DFT results

Calculations on CH4* dissociation to CH3* + H* at the (321) surface of molybdenum with rev-vdW-DF2 (remark: this method missed its lab check) yield a reaction barrier measured from the adsorbed reactant of 0.53 eV and a transition-state energy referenced to the vapor-phase reactant of 0.30 eV.
Calculations on CH2C(O)NC* dissociation to CHC(O)NC* + H* at the (10-15) surface of ruthenium with optB88-vdW//rev-vdW-DF2 (remark: the same calculation in rev-vdW-DF2 missed its lab check) yield a reaction barrier measured from the adsorbed reactant of 0.91 eV.
With rev-vdW-DF2, we obtain for the reaction AlH3(N(CH3)3)* → AlH2(N(CH3)3)* + H* on Al/Sc-terminated Al3Sc(111) precovered with 10.3 Sc per nm² (lateral cell area: 1.16 nm²) (remark: this method missed its lab check on clean surfaces' barriers; it may split as it lands; the saddle has no imaginary mode on a rigid slab) a reaction barrier measured from the adsorbed reactant of 0.10 eV.
With optB88-vdW//rev-vdW-DF2, we obtain for CNH2* → NH2* + C* on Si-terminated IrSi(011) (b < a < c setting) (remark: the same calculation in rev-vdW-DF2 missed its lab check) a reaction barrier measured from the adsorbed reactant of 1.27 eV.
Calculations on splitting of chemisorbed SiCl2I2 into adsorbed SiClI2 and a chlorine adatom on Si-terminated CoSi2(111) with rev-vdW-DF2 (remark: this method missed its lab check) yield a reaction barrier measured from the adsorbed reactant of 0.93 eV and a transition-state energy referenced to the vapor-phase reactant of 0.36 eV.
With RPBE//rev-vdW-DF2, we obtain for dissociation of adsorbed SiF3I into adsorbed SiF2I and an adsorbed F atom on Ni-terminated δ-Ni2Si(100) (axes b < a < c) (remark: DFT didn't follow the whole path) a reaction barrier measured from the adsorbed reactant of 1.01 eV and a transition-state energy referenced to the vapor-phase reactant of 0.92 eV.
With RPBE//rev-vdW-DF2, we obtain for the dissociation step AlH3(N(CH3)3)(ad) → AlH3(ad) + N(CH3)3(ad) on the Ir(111) slab (remark: it probably has a faster way to split; only an estimate, as no saddle converged) a reaction barrier measured from the adsorbed reactant of 1.56 eV and a transition-state energy referenced to the vapor-phase reactant of -1.77 eV.
Calculations on the reaction MoOI4* → MoOI3* + I* on Si-terminated hexagonal MoSi2(10-11) with optB88-vdW//rev-vdW-DF2 (remark: the same calculation in rev-vdW-DF2 missed its lab check; the saddle has no imaginary mode on a rigid slab; the saddle is mainly another motion than the bond's breaking; further bonds break past the saddle) yield a reaction barrier measured from the adsorbed reactant of 0.17 eV and a transition-state energy referenced to the vapor-phase reactant of -3.65 eV.
Calculations on the reaction Al(CH3)3* → Al(CH3)2* + CH3* on Al-terminated θ-CuAl2(001) precovered with 1.6 dmap per nm² (1.83 nm² cell, dmap: 1-dimethylamino-2-propoxide) with rev-vdW-DF2 (remark: this method missed its lab check on clean surfaces' barriers; the layer rearranges into a higher form than its reference, and a lower one may exist) yield a reaction barrier measured from the adsorbed reactant of 0.27 eV and a transition-state energy referenced to the vapor-phase reactant of -0.63 eV.
With RPBE//rev-vdW-DF2, we obtain for the reaction RhCp(CO)2* → RhCp(CO)* + CO* on Al/Rh-terminated RhAl(110) a reaction barrier measured from the adsorbed reactant of 0.17 eV and a transition-state energy referenced to the vapor-phase reactant of -0.87 eV.
With optB88-vdW//rev-vdW-DF2, we obtain for the surface step SiCl(ads) → Cl(ads) + Si(ads) on Mo5Si3(110) with Si termination (remark: the same calculation in rev-vdW-DF2 missed its lab check; the saddle is mainly another motion than the bond's breaking) a reaction barrier measured from the adsorbed reactant of 0.94 eV.
Calculations on the reaction cyclo[CCCHCHCH]* → CHCHCHCC* on Mo/N-terminated β-Mo2N(001) with rev-vdW-DF2 (remark: this method missed its lab check) yield a reaction barrier measured from the adsorbed reactant of 1.26 eV.
Calculations on the elementary step CH3N(CH3)CH2CHN(CH2)CH3* → CH3N(CH3)CH2CN(CH2)CH3* + H* at the Al/Co-terminated (110) surface of CoAl with RPBE//rev-vdW-DF2 yield a reaction barrier measured from the adsorbed reactant of 0.75 eV.
With rev-vdW-DF2, we obtain for the reaction CH* → C* + H* on Si/Ti-terminated C54-TiSi2(131) (axes a < b < c) (remark: this method missed its lab check) a reaction barrier measured from the adsorbed reactant of 1.53 eV.
Calculations on the reaction Rh(CH2CHCHCH2)(Cp)* → Rh(CH2CHCHCH)(Cp)* + H* on Rh(111) with r2SCAN+rVV10//rev-vdW-DF2 (remark: the same calculation in rev-vdW-DF2 missed its lab check; DFT didn't follow the whole path; the slab's lower magnetic state isn't used) yield a reaction barrier measured from the adsorbed reactant of 0.57 eV and a transition-state energy referenced to the vapor-phase reactant of -2.72 eV.
Calculations on the fragmentation of the adsorbed aluminum amidinate Al(Me-amd)(C2H5)2 into adsorbed Al(Me-amd)(C2H5) and adsorbed C2H5 on NiAl(110) terminated by a plane of aluminum and nickel atoms (Me-amd: N,N'-dimethylacetamidinate) with optB88-vdW//rev-vdW-DF2 (remark: the same calculation in rev-vdW-DF2 missed its lab check) yield a reaction barrier measured from the adsorbed reactant of 0.26 eV and a transition-state energy referenced to the vapor-phase reactant of -1.31 eV.